First-principles data

| Compound | System | Functional | Remark | Result |
|---|---|---|---|---|
| amorphous In-Ga-Zn oxide (In:Ga:Zn = 1:4:1) | Ga atom (bonded to 4 O; 2.25 Å from the defect) at interstitial H (charge +1; as a hydroxyl; nearest metals Ga at 2.2 Å, Zn at 2.4 Å, Ga at 2.7 Å, In at 2.8 Å and In at 2.9 Å) | r2SCAN | such values missed their lab check; a learned potential made the glass | nuclear quadrupole coupling constant C_Q of ⁷¹Ga 12.4 MHz; electric field gradient asymmetry parameter 0.86 |
| Rh(CH2CHCH2)(CO)2* → Rh(CH2CHCH)(CO)2* + H* on Rh(111) already carrying 7.9 × 10¹⁴ O adatoms/cm² | 1.01 nm² surface supercell | optB88-vdW//rev-vdW-DF2 | the same calculation in rev-vdW-DF2 missed its lab check on clean surfaces' barriers; the layer rearranges into a higher form than its reference, and a lower one may exist; the barrier may be too high, as the path starts above the reactants' lowest state; the search may have missed a lower arrangement of the layer | activation barrier relative to the adsorbed reactant 1.67 eV |
| ZnGaInO4 | O PKA, layered, Ga/Zn ordering, b < a < c, PKA with 2 Ga and 2 Zn nearest neighbours, 182 atoms at 0 K, fired in the [0.73 1 0.09] direction, 38° from the closest bond, track passing 0.5 Å from the O atom 3.2 Å ahead | r2SCAN molecular dynamics | - | maximum excursion d_max of the primary knock-on atom (PKA) following a recoil of 11.9 eV 2.19 angstrom; maximum excursion d_max of the primary knock-on atom (PKA) following a recoil of 14.3 eV 2.46 angstrom; maximum excursion d_max of the primary knock-on atom (PKA) following a recoil of 17.2 eV 4.26 angstrom |
| bare TiN(100) | C atom (in CH3; bonded to 3 H, and to Ti of the surface) of the adsorbed product of the step AlMe2(OiPr) → AlMe(OiPr)* + Me*, coverage 0.86 per nm² | r2SCAN ΔSCF on r2SCAN+rVV10 geometries | not checked against measurements; the program warned about the relaxation's electronic state; the product may have lower forms; the hole is probably overscreened in this small cell | C 1s core-level shift vs. C bonded to 3 H and Al in gaseous AlMe2(OiPr) (adsorbate-free surface work function added) -3.65 eV; final-state (screening) part of the C 1s shift (relative to C bonded to 3 H and Al in gaseous AlMe2(OiPr), after adding the adsorbate-free surface's work function) -2.53 eV |
| hydroxyl-covered α-Al2O3(0001) surface bearing 15.3 bridging OH groups nm⁻² | reaction O-H* + (O)2MoF4* → (O)3MoF3* + HF (later ligand exchange; following O-H* + MoF6 → O-MoF5* + HF and then O-H* + O-MoF5* → (O)2MoF4* + HF; the grafted Mo is bonded to two O and one OH of the surface), surface cell area 1.37 nm² | HSE06-D3(BJ)//r2SCAN+rVV10 | r2SCAN+rVV10 missed its lab check on barriers; the path ends above the lowest product, and the step's own rise may be far lower | maximum uphill energy along the full pathway through desorption, from any state to any later one 0.82 eV |
| gas-phase dissociative ionization e⁻ + TeH(hmds) → Te(hmds)⁺ + H + 2 e⁻ | hmds: bis(trimethylsilyl)amido | r2SCAN-D4//ωB97X-D3(BJ) | not checked against measurements | thermodynamic threshold (T = 0 K) 9.54 eV |
| amorphous Ga2O3 | O atom (bonded to 3 Ga; 3.63 Å from the defect) at an O vacancy (charge 0; the missing O was bonded to 3 Ga; nearest metals Ga at 1.4 Å, Ga at 1.6 Å, Ga at 2.3 Å, Ga at 3.1 Å and Ga at 3.6 Å) | r2SCAN | such values missed their lab check; a learned potential made the glass | electric quadrupole coupling constant C_Q of the O-17 nucleus 4.69 MHz; electric field gradient asymmetry parameter 0.60 |
| splitting of the silicon–bromine bond of Si(SiH3)3–Br (a cluster mimicking silicon etched with a halogen) by OH⁻ in water | 6 additional explicit water molecules, 1 M etchant, direct pathway without adduct formation | ωB97M-V/C-PCM//B3LYP-D4 | this method missed its lab check; no saddle was found, so a constrained structure stands in for it | free energy of activation for Si–O bond formation with Si–Br bond cleavage and 2 hydrogen transfers at 25 °C, measured from the isolated reactants 32.4 kJ mol⁻¹ |
| Zn-substituted ZrSi2(021) (Si-terminated, one Si → Zn, site depth 0.4 Å) | c shortest, b longest axis (c < a < b) | RPBE on rescaled rev-vdW-DF2 geometries | the same calculation in rev-vdW-DF2 missed its lab check on pure metals | E_sub (Zn replacing Si, solid Zn and Si as references) 0.36 eV; segregation energy E_seg with respect to the same type of site at a depth of 5.3 Å (negative if this site is favoured) -0.37 eV |
| Si(110), with one F on each top Si atom | etch step (*Si)SiF3 + F2(g) → *SiF + SiF4(g) (F2 breaking the last Si-Si back bond; once the site has reacted with 2 F2), 1.25 nm² cell | r2SCAN+rVV10 | may include the relief of strain in an etched pit | length of the newly formed Si–F bond in the product 1.62 angstrom |
| Zn_6 cluster on a 1T-SnS2 monolayer | lowest-energy structure found, unreacted with the surface | HSE06+D3(BJ)//r2SCAN+rVV10 | the same calculation in r2SCAN+rVV10 missed its lab check; the flat form isn't level | E_b = (E_slab + n E_atom − E_cluster/slab)/n 0.82 eV; E_frag (4 + 2 atoms, fragments adsorbed) -0.02 eV |
| alpha-BeO | B substituting for Be (B(Be)), total spin moment of 1 μB in the 0 charge state and 0 μB in the -1 charge state | r2SCAN | one charge is never the lowest (negative U); such values missed their lab check | relaxation energy in charge state 0, from the equilibrium geometry of charge state -1 2.50 eV; S (q = 0, from the q = -1 geometry) 28; effective phonon energy ħΩ in charge state 0, along the 0/-1 configuration coordinate 83 meV; relaxation energy in charge state -1, from the equilibrium geometry of charge state 0 2.45 eV; S (q = -1, from the q = 0 geometry) 24; effective phonon energy ħΩ in charge state -1, along the 0/-1 configuration coordinate 98 meV |